Calculated properties

formula & case & functional & remark & result \\
\hline
gas-phase protolysis Mo((CH3)3CN)2Cl2 + HI → Mo((CH3)3CN)2ClI + HCl & - & transition-state theory with Eckart tunneling on ωB97M-V//ωB97X-D3(BJ) & this method missed its lab check on rates & log₁₀ of the rate coefficient in cm³ molecule⁻¹ s⁻¹ at 100 °C in the high-pressure limit -18.9; log₁₀ of the rate coefficient in cm³ molecule⁻¹ s⁻¹ at 200 °C in the high-pressure limit -17.7; log₁₀ of the rate coefficient in cm³ molecule⁻¹ s⁻¹ at 300 °C in the high-pressure limit -16.9; log₁₀ of the rate coefficient in cm³ molecule⁻¹ s⁻¹ at 400 °C in the high-pressure limit -16.4 \\
gas-phase ligand exchange between GeH$_{3}$Cl and BH$_{3}$ to form GeH$_{4}$ and BH$_{2}$Cl & - & transition-state theory with Eckart tunneling on r²SCAN-D4//ωB97X-D3(BJ) & not checked against measurements & log₁₀ of the rate coefficient in cm³ molecule⁻¹ s⁻¹ at 100 °C in the high-pressure limit -17.1; log₁₀ of the rate coefficient in cm³ molecule⁻¹ s⁻¹ at 200 °C in the high-pressure limit -16.1; log₁₀ of the rate coefficient in cm³ molecule⁻¹ s⁻¹ at 300 °C in the high-pressure limit -15.5; log₁₀ of the rate coefficient in cm³ molecule⁻¹ s⁻¹ at 400 °C in the high-pressure limit -15.0 \\
interstitial H at the metastable form of the coincidence interface of RuAl(110) with O-terminated α-quartz SiO2(0001) & one solute atom per 1.26 nm², matched at 10:6 surface cells, rotated by 0°, SiO2 strained by 1.1% and -1% & RPBE & the same calculation in r2SCAN missed its lab check; an idealized interface, with no sites tried inside the SiO2; the partner has distorted; the clean interface may be only metastable; the host has moments that may be an artifact; the interface was relaxed in a higher electronic state; the fracture surfaces are metastable; the conductor would break within itself first; the bare oxygen-rich face may have a lower form & effect of solute on work of separation, per solute atom, Rice-Wang (positive = cohesion-enhancing, negative = embrittling), RuAl-side fracture surface carrying the solute -0.06 eV \\
alpha-Al$_{2}$O$_{3}$ & interstitial rhodium atom, charge +2, spin 1/2, about Ci symmetry, nucleus: O with 4 Al at 1.90 to 2.10 Å and 1 Rh at 2.01 Å, 2.01 Å from the atom with the most spin, mean of 4 alike & DD-PBE0 on HSE06 geometries & - & Fermi contact hyperfine coupling a$_{iso}$ of ¹⁷O -10.2 MHz; axial component of the ¹⁷O hyperfine tensor, (A∥ − A$_{iso}$)/2 -2.75 MHz; ¹⁷O C$_{Q}$ -3.26 MHz; atomic spin population (Voronoi partitioning) 0.009 electrons \\